PW6B95-D3(BJ)//ωB97X-D3(BJ) gives the gas-phase protolysis TaBr4F + HF → TaBr3F2 + HBr (remark: the same calculation in ωB97M-V missed its lab check on transition metals' reaction enthalpies) a reaction enthalpy at 298 K of -35.8 kJ/mol.
CCSD(T)//ωB97X-D3(BJ) predicts that the formation of Ti(GeH2Br)Br3 from TiBr4 and GeH2 via gas-phase insertion (remark: the same calculation in ωB97M-V missed its lab check on transition metals' reaction enthalpies; the bond is only partly broken in the product) has a reaction enthalpy at 298 K of -106.8 kJ/mol.
PBE0-D3(BJ)//ωB97X-D3(BJ) predicts that Co(tmeda)Cl2 + NH2 → Co(CH3N(CH2)CH2CH2N(CH3)CH3)Cl2 + NH3 in the gas phase (tmeda: tetramethylethylenediamine) (remark: the same calculation in ωB97M-V missed its lab check on transition metals' reaction enthalpies; spin-contaminated) has a reaction enthalpy at 298 K of -87.1 kJ/mol.
PBE0-D3(BJ)//ωB97X-D3(BJ) predicts that the gas-phase reaction MoOCl4 + SiH3OSiOSiH3 → MoO(SiCl(OSiH3)2)Cl3 (second reactant: a molecular model of a twofold Si, which is a silylene; surface modeled: silica) (remark: not checked against measurements) has a reaction enthalpy at 298 K of -228.5 kJ/mol.
r2SCAN-D4//ωB97X-D3(BJ) gives the abstraction reaction SnCl2 + CH3 → SnCl + CH3Cl in the gas phase a reaction enthalpy at 298 K of 66.0 kJ/mol.
ωB97M-V//ωB97X-D3(BJ) predicts that gas-phase ligand exchange between WO(CH3)2F2 and Al(CH3)3 to form WO(CH3)3F and Al(CH3)2F (remark: not checked against measurements) has a reaction enthalpy at 298 K of -49.3 kJ/mol, a Gibbs energy of reaction at 100 °C and 1 bar of -56.0 kJ/mol, a Gibbs energy of reaction at 200 °C and 1 bar of -57.2 kJ/mol, a Gibbs energy of reaction at 300 °C and 1 bar of -58.3 kJ/mol and a Gibbs energy of reaction at 400 °C and 1 bar of -59.2 kJ/mol.
PBE0-D3(BJ)//ωB97X-D3(BJ) gives gas-phase ligand exchange between Co(CH2CHCH2)(CO)3 and SiH2I2 to form CoI(CO)3 and SiH2ICH2CHCH2 (remark: not checked against measurements) a reaction enthalpy at 298 K of -22.4 kJ/mol.
r2SCAN-D4//ωB97X-D3(BJ) gives gas-phase ligand exchange between WF6 and Ga(CH3)3 to form W(CH3)F5 and Ga(CH3)2F (remark: not checked against measurements) a reaction enthalpy at 298 K of 48.3 kJ/mol.
PBE0-D3(BJ)//ωB97X-D3(BJ) predicts that the gas-phase oxidative addition Rh(EtCp)(CO) + H2S → RhH(EtCp)(SH)(CO) (remark: the same calculation in ωB97M-V missed its lab check on transition metals' reaction enthalpies) has a reaction enthalpy at 298 K of -158.8 kJ/mol.
PBE0-D3(BJ)//ωB97X-D3(BJ) gives the formation of Ir(SiHCl2)(CO)4 from IrH(CO)4 and SiCl2 via gas-phase insertion (remark: the same calculation in ωB97M-V missed its lab check on transition metals' reaction enthalpies) a reaction enthalpy at 298 K of -195.9 kJ/mol.
ωB97M-V//ωB97X-D3(BJ) predicts that the gas-phase reaction Hf(CH3O)(MeCp)2(CH3) + cyclo[OSiH2OSiH2OSiH2] → Hf(OSiH2OSiH2OSiH2CH3)(CH3O)(MeCp)2 (second reactant: a molecular model of a siloxane ring of three Si; surface modeled: silica) (remark: not checked against measurements) has a reaction enthalpy at 298 K of -106.3 kJ/mol, a Gibbs energy of reaction at 100 °C and 1 bar of -42.2 kJ/mol, a Gibbs energy of reaction at 200 °C and 1 bar of -23.8 kJ/mol, a Gibbs energy of reaction at 300 °C and 1 bar of -5.5 kJ/mol and a Gibbs energy of reaction at 400 °C and 1 bar of 12.8 kJ/mol.
CCSD(T)//ωB97X-D3(BJ) gives the formation of MoO(OH)Cl2F from MoO2Cl2 and HF via gas-phase addition (remark: not checked against measurements) a reaction enthalpy at 298 K of 13.9 kJ/mol.
PW6B95-D3(BJ)//ωB97X-D3(BJ) predicts that the gas-phase oxidative addition of CH3OH to RhH(CO)3 to form RhH2(CH3O)(CO)3 (remark: the same calculation in ωB97M-V missed its lab check on transition metals' reaction enthalpies) has a reaction enthalpy at 298 K of 86.6 kJ/mol.
r2SCAN-D4//ωB97X-D3(BJ) predicts that the gas-phase abstraction Ru(C2H5)Cp(CO)2 + O → Ru(CH3CH)Cp(CO)2 + OH (remark: the same calculation in ωB97M-V missed its lab check on transition metals' reaction enthalpies) has a reaction enthalpy at 298 K of -52.5 kJ/mol.